DFT results

crystal & space group & case & theory & remark & result \\
\hline
CdZnSn₂Te₄ & P3m1, no. 156 & (0001)-plane biaxial strain: +2% & sX-LDA & - & calculated minimum direct energy gap 0.604 eV \\
GaPt₆W & P4/mmm, no. 123 & - & mBEEF & - & volume per atom 14.6 Å3/atom \\
TaW₅ & P4/mmm, no. 123 & (001)-plane biaxial strain: -2% & r2SCAN & - & average DOS within approximately ±0.2 eV of the Fermi level 0.362 states/eV per atom; E_strain 22.77 meV/atom; average in-plane stress (tensile positive) -11.63 GPa \\
BaYLiTe3 & Cmcm & - & PBEsol & - & heat of formation -1.48 eV/atom \\
Hf2ZrVMn2Si4 & Cm & - & HISS+SOC & - & calculated electronic band gap 0.00 eV \\
Mg2Zn2S3Se & R3m & - & WC & - & calculated electronic band gap 1.88 eV \\
MnUBa₂S₆ & Fm-3m, no. 225 & - & PBEsol & - & volume per atom 23.7 Å3/atom \\
SnPb₂O₄ & I4/mmm, no. 139 & at 12 GPa & r2SCAN & - & volume per atom 14.1 Å3/atom \\
AlIrRh & Fmmm, no. 69 & - & PBEsol & - & ρ 11.93 g/cm^3; average nearest-neighbor distance 2.468 angstrom; cell length a 5.245 angstrom; length of lattice vector b 7.193 angstrom; lattice constant c 9.504 angstrom; mean distance between the iridium site and the 9 closest atoms 2.695 angstrom \\
Cd₂Be₂Se₃Te & C2, no. 5 & - & r2SCAN & - & mean distance between the beryllium site and the 4 closest atoms 2.309 angstrom \\
C₆H₁₄O₅ & C2, no. 5 & at 6 GPa & LDA & doubtful & hole conductivity effective mass (directional harmonic mean) 1.889 m₀ \\
Au₄Ti & Pnma, no. 62 & (001)-plane biaxial strain: +0.75% & EAM (force field) & - & volume per atom 17.5 Å3/atom \\
PdPt2Sb2 & R-3m & - & SevenNet-0 (machine-learned potential) & - & frequency of the lowest Γ-point optical mode (negative values denote imaginary frequencies) 55.75 1/cm \\
HfRh4In2Si & P4/mmm & - & MACE-MPA-0 (machine-learned potential) & without LO-TO splitting & highest phonon wavenumber at q = 0 (without LO–TO splitting) 231 1/cm \\
HfCs₂I₃Cl₃ & Fmm2, no. 42 & - & r2SCAN & doubtful: two programs disagree under PBEsol & volume per atom 40.0 Å3/atom \\
Zr2FeIr & P4/mmm & spins parallel & r2SCAN & - & magnetic moment per atom 0.34 μB per atom \\